Calculated properties

## MoWO6 in P4mm
r²SCAN results
unit-cell parameter a: 5.296 Å
c: 4.013 Å
density: 5.544 g/cm3
nearest-neighbor distance averaged over all atoms: 1.811 Å
d_max from Mo to its first coordination shell: 1.893 Å